DFT results

When gaseous GeClI (name: chloroiodogermylene) is calculated with binary-encounter-Bethe (BEB) theory on Hartree-Fock orbitals with an ωB97M-V threshold (remark: not checked against measurements), the total ionisation cross section σ_ion for 70 eV electrons is 11.8 Å², the total ionisation cross section σ_ion for 100 eV electrons is 10.8 Å², the total ionisation cross section σ_ion for 200 eV electrons is 7.92 Å², the total ionisation cross section σ_ion for 500 eV electrons is 4.36 Å² and the total ionisation cross section σ_ion for 1000 eV electrons is 2.57 Å².

When the coincidence interface of Cu(111) with two sheets of graphene (12:13 surface unit cell match, twist angle 16.1°, graphene strain -1.5% and -1.5%) is calculated with RPBE+D4 (remark: the same calculation in r2SCAN missed its lab check; an idealized interface), the adhesion work is 0.70 J m-2.

When Co migration by the vacancy mechanism in NiSi (space group Pnma) (on Ni's site, paired with a vacancy of Ni, axes b < a < c) is calculated with PBEsol on r2SCAN geometries (remark: the same calculation in r2SCAN missed its lab check), the activation energy of diffusion at a fixed vacancy concentration is 2.57 eV.

We ran DFT-HSE06 on the Fe_Ti defect in cubic strontium titanium oxide (remark: less sure for a partly filled d or f shell; the carriers may be the host's own; a charge may not be stable; the host's gap is unsure; this method missed its lab check) and found that its (2+/+) defect level above the top of the valence band is 0.34 eV and its (2+/+) defect level below the bottom of the conduction band is 2.99 eV.

When the C_i defect in ZB gallium(III) arsenide (charge +1, spin 1/2, about C2v symmetry, nucleus: As with 1 C at 1.92 Å and 3 Ga at 2.46 to 2.61 Å, 1.92 Å from the atom with the most spin, mean of 2 alike) is calculated with DD-PBE0 on HSE06 geometries (remark: the isotropic part lacks core polarization), the Fermi contact hyperfine constant of ⁷⁵As is -25.8 MHz and the ⁷⁵As anisotropic HFCC (A∥ − A_iso)/2 is -7.44 MHz.

We ran DFT-HSE06 on the Pb_C defect in 3C-silicon carbide (space group F-43m, No. 216) (remark: spin-orbit coupling matters here, and is left out) and found that its (3+/2+) defect level above the top of the valence band is 0.36 eV, its (3+/2+) defect level below the bottom of the conduction band is 1.87 eV, its (2+/+) defect level above the top of the valence band is 0.66 eV, its (2+/+) defect level below the bottom of the conduction band is 1.56 eV, its (+/0) defect level above the top of the valence band is 1.10 eV and its (+/0) defect level below the bottom of the conduction band is 1.13 eV.

We ran ωB97M-V//ωB97X-D3(BJ) on gaseous OCFCO (remark: not checked against measurements) and found that its adiabatic ionisation potential (AIP) is 8.75 eV.

When the reaction Ta(NH3)F3* → Ta(NH2)(HF)F2* on N-terminated ε-TaN(10-11) is calculated with rev-vdW-DF2 (remark: this method missed its lab check; the saddle has no imaginary mode on a rigid slab; a lower path, on which other bonds change too, may exist), the Ea from the adsorbed reactant is 1.98 eV.

We ran r2SCAN with half a core hole on an O atom (neighbours Ga at 1.83 Å (which has 4 O), Zn at 1.94 Å (4 O), In at 2.18 Å (5 O)) in amorphous In-Ga-Zn-O (In:Ga:Zn = 1:3:6) (melt-quench model no. 3, without defects, 1 eV smearing, energy calibration from the experimental ZnO peak position) (remark: such values missed their lab check; a learned potential made the glass) and found that its E_onset (O K-edge, σ = 0.25 Mb) is 532.01 eV, its O K-edge XAS intensity-weighted average energy (IWAE, 528–548 eV) is 538.47 eV, its O K-edge XANES peak energy (peak 1 of 2) is 535.2 eV and its O K-edge absorption peak energy (2nd of 2 peaks) is 537.4 eV.

We ran HSE06 on r2SCAN+rVV10 geometries on W in place of Hf at the 180° domain wall on (010) in polar orthorhombic (Pca21) Hf0.5Zr0.5O2 (with the tetragonal pattern reversed and the polar layers in register, which is locally Pbca, cations ordered in planes that alternate along c, charge +2, defect at (0, 0, 0) of the non-polar parent's cell, one defect per 53 Å² of wall) (remark: not checked against measurements; uncorrected for its images' field, which can attract the wall) and found that its defect–domain-wall binding energy (positive = attractive) is -0.010 eV and its absolute difference in defect energy between the two domains is 0.000 eV.

When an O atom (bonded to 1 In and 2 Ga; 3.67 Å from the defect) at an O vacancy (charge +2; the missing O was bonded to 1 In, 1 Ga and 2 Zn; nearest metals Zn at 2.1 Å, Zn at 2.3 Å, In at 2.5 Å, Zn at 3.0 Å and Ga at 3.1 Å) in InGaZnO4 (amorphous, quench rate = 3 K/ps) is calculated with HSE06 on r2SCAN geometries (remark: such values missed their lab check; a learned potential made the glass; includes a lasting rearrangement of the glass), the electric quadrupole coupling constant C_Q of the O-17 nucleus is 5.57 MHz.

When interstitial H near the interface of SiO2 on Si0.75Ge0.25(001) strained to Si (5.6 Å into the amorphous SiO2 from interface 1, bonded to 1 O at charge +1, bonded to 1 Si at charge -1, Fermi level at the VBM of Si0.75Ge0.25, against H2 molecules) is calculated with DFT-r2SCAN (remark: one site in one model; its depth differs with its charge; not checked against measurements), the formation energy (q = -1) is 2.17 eV.

When the gas-phase reaction Si(vinyl)Cl3 → SiHCl3 + C2H2 is calculated with transition-state theory on ωB97M-V//PBE0-D3(BJ) (remark: not checked against measurements), the log10 of the high-pressure-limit rate constant in s⁻¹ at 200 °C is -28.7, the log10 of the high-pressure-limit rate constant in s⁻¹ at 300 °C is -21.4 and the log10 of the high-pressure-limit rate constant in s⁻¹ at 400 °C is -16.2.

When the reaction SiClF* → SiCl* + F* on Si-terminated tetragonal WSi2(112) is calculated with optB88-vdW//rev-vdW-DF2 (remark: not checked against measurements), the reaction energy E_rxn, non-interacting separate adsorbates is -0.20 eV.

When Al(CH3CH(CH2)CH3)3 adsorbed on Al-terminated RuAl(100) precovered with 14.9 Al per nm² (1.61 nm² cell) is calculated with rev-vdW-DF2 (remark: an adsorbed state may be short-lived; the layer is metastable), the net Bader charge of the adsorbate is -0.27 e, the work function shift upon adsorption is 0.06 eV and the largest harmonic frequency of the adsorbed species is 3001 cm^-1.

When hexafluorobutadiene adsorbed on bare Ti(0001) (coverage 0.84 per nm², reacted: split into 5 × F (on Ti) and C4F (on Ti), 5 C-F bonds opened) is calculated with r2SCAN+rVV10 (remark: this method missed its lab check; the slab's magnetism is unchecked; the slab's magnetism is probably much exaggerated; other products may be lower), the reaction energy for chemisorption from the gas, with reaction at the surface (negative = exothermic) is -20.07 eV.

We ran r2SCAN+rVV10 on the reaction Ru(EtCp)2 → C14H17Ru* + H* (by C-H scission; Ru(EtCp)2 = bis(ethylcyclopentadienyl)ruthenium) at a full inhibitor layer of chlorotrimethylsilane (bound by SiMe3Cl → SiC3H8Cl* + ½ H2; 1.9 per nm²) on bare Ru(0001) surface (1.57 nm² of surface per supercell) (remark: an unconfirmed saddle; other bonds change too; the inhibitors move aside, over an unknown barrier) and found that its atoms-in-molecules (AIM) charge of the reacting C atom at the transition state is -0.34 e and its atoms-in-molecules (AIM) charge of the reacting H atom at the transition state is 0.07 e.

When an O atom (bonded to 2 Ga and 1 Zn; 3.08 Å from the defect) at an O vacancy (charge +2; the missing O was bonded to 2 Ga and 1 Zn; nearest metals Zn at 2.2 Å, Ga at 2.3 Å, Ga at 2.3 Å, Ga at 3.0 Å and Ga at 3.2 Å) in amorphous In-Ga-Zn-O (In:Ga:Zn = 1:2:1) is calculated with LAK on r2SCAN geometries (remark: such values missed their lab check; a learned potential made the glass), the electric quadrupole coupling constant C_Q of the O-17 nucleus is -5.33 MHz.

We ran harmonic transition-state theory on optB88-vdW//rev-vdW-DF2 on the reaction Ir(MeCp)(cod)* + O* → Ir(cyclo[C(CH2)CHCHCHCH])(cod)* + OH* on Ir(111) (cod: 1,5-cyclooctadiene) (remark: the same calculation in rev-vdW-DF2 missed its lab check on barriers) and found that its log10 k_fwd (s⁻¹ per site, unit coverages) at 200 °C is 0.8, its log10 k_fwd (s⁻¹ per site, unit coverages) at 300 °C is 2.8, its log10 k_fwd (s⁻¹ per site, unit coverages) at 400 °C is 4.3 and its log10(k_rev/s⁻¹) at 300 °C, per site at unit coverages is -16.3.

We ran transition-state theory on r2SCAN+rVV10 on H2 adsorbed on methylated amorphous SiO2 (a model of SiOCH), with 2.8 Si-CH3 and 1.4 OH per nm², carrying the product of O-H* + MoOF4 → O-MoOF3* + HF (1.45 nm² cell, gas at 10 Pa) (remark: not checked against measurements; one patch of a glass that a learned potential made; the reference surface relaxed to a lower form; the slab may have a lower form) and found that its log10(equilibrium coverage) of the molecularly adsorbed species at 250 °C, as a fraction of sites and with reactions neglected is -8.5.

When an In atom (bonded to 6 O at 2.12 to 2.28 Å) in amorphous In-Ga oxide (In:Ga = 3:1) (defect-free, quenched sample 3) is calculated with r2SCAN with semicore states (remark: such values missed their lab check, which had only other elements; a learned potential made the glass), the ¹¹⁵In nuclear quadrupole coupling constant (C_Q) is 229 MHz.

When an As dangling bond (backed by one As, one Ga and one In) near the interface of Al2O3 on As-terminated In0.5Ga0.5As(001) (1.4 Å into the In0.5Ga0.5As from interface 2, the lower As-terminated (001) face of In0.5Ga0.5As against Al2O3, total charge 0, reaction: As• + NH3 → As-NH2 + H) is calculated with r2SCAN + transition-state theory with a kT/h prefactor (remark: one path at one site in one model; the bonds that change differ from those named; the released atom ends up bonded, not free; the products have a lower arrangement; not checked against measurements), the zero-point-corrected log10 of the reverse reaction rate in s⁻¹ at 125 °C is 7.3 and the zero-point-corrected log10 of the reverse reaction rate in s⁻¹ at 400 °C is 9.8.

We ran DFT-PBEsol on La3Nb2N6 (space group I4/mmm, No. 139) (r2SCAN-relaxed structure) and found that its average Fermi velocity is 5.25 ×10⁵ m/s.

We ran DFT-r2SCAN on an O atom (bonded to 3 Ga at 1.86 to 1.94 Å) (the 2nd highest in coupling of 3 such) in glassy Ga2O3 (pristine, quenched model 2) (remark: such values missed their lab check; a learned potential made the glass) and found that its electric quadrupole coupling constant C_Q of the O-17 nucleus is 5.75 MHz and its electric field gradient asymmetry parameter is 0.77.